Calculated properties

Compound  Space group  Case  Method  Result
Cs₂HI  No. 127  -  BLYP  formation energy from the elements -1.10 eV atom⁻¹
hexagonal CsMgCl₃(112̄0) surface  No. 194  t_film = 14.9 Å  GGA-PBE  E_surf 0.14 J m⁻²
Pb₄SnTe₅(112̄0) surface  No. 166  t_film = 4.5 Å  r²SCAN  electron affinity χ 3.55 eV
TiSi(0 1 0) surface  No. 65  t_film = 8.4 Å  GGA-PBE  electronic DOS in a window of about ±0.2 eV centered on the Fermi energy 0.873 states/eV per atom